Computed values

Sn$_{3}$Bi$_{6}$SbAs$_{2}$ (C2/m)
functional: optPBE-vdW
formation enthalpy: 0.1 eV/atom

Zr$_{2}$Rh$_{3}$Ni$_{3}$ (Pmmm)
functional: PBEsol+DMFT
max. long-lived d moment (PM state): 0.186 Bohr magnetons
max. instantaneous d moment: 1.217 Bohr magnetons
QP mass enhancement: 1.452

MgIn$_{4}$Ga$_{4}$ (I4/mmm), neutral indium-on-gallium antisite, relative to the pure elements, supercell of 27 atoms
functional: PBEsol
E$_{f}$: 0.0 eV

SrCaSO (I4$_{1}$md)
functional: LDA
remark: doubtful: it includes the strain energy of another functional's geometry
formation enthalpy: -2.6 eV/atom

Co$_{5}$Pd (P$\bar{3}$m1), palladium-site platinum, 25% Pt doping
functional: LDA
density of states within about 0.4 eV of the Fermi energy: 1.104 states/eV per atom
spin polarisation near the Fermi level: -34.56 %
total spin magnetic moment of the cell: 32.93 Bohr magnetons
highest spin magnetic moment among all atomic sites: 1.717 Bohr magnetons

Au3CuIn (P21/c), (001) surface, 8.3 Å film
functional: r2SCAN
remark: doubtful
density of states within about 0.2 eV of the Fermi energy: 0.348 states/eV per atom

La$_{2}$YSc (11$\bar{2}$0) surface (R3m), 7.0 Å thin film
functional: HSE06
density of states within about 0.2 eV of the Fermi energy: 1.218 states/eV per atom

V$_{2}$MoNi (P4/mmm)
functional: HSE12
calculated electronic band gap: 0.0 eV

Nb$_{2}$VPd$_{9}$ (P4/mmm), neutral vanadium-on-niobium antisite, relative to the pure elements, supercell of 24 atoms
functional: MACE-MPA-0 (machine-learned potential)
E$_{f}$: 0.0 eV

YCu$_{2}$Sb$_{2}$S$_{2}$O$_{4}$ (I4/mmm), neutral antimony-on-copper antisite, relative to the pure elements, supercell of 44 atoms
functional: r2SCAN+D3(BJ)-ATM+SOC
remark: doubtful: it includes the strain energy of another functional's geometry
E$_{f}$: 1.7 eV

L12 VCo$_{3}$, cobalt-site tungsten, 1 out of 24
functional: r2SCAN
a-axis lattice constant: 3.501 angstrom
mean distance between the dopant and its 12 nearest neighbours: 2.537 angstrom
relative variation of the volume per atom: 2.206 %

TiSn$_{4}$S$_{2}$Se$_{8}$ (P3m1), sulfur-site phosphorus (site 2 of 2), 1 out of 6
functional: r2SCAN+D3(BJ)
calculated energy of the lowest unoccupied state relative to the highest occupied state: 0.000 eV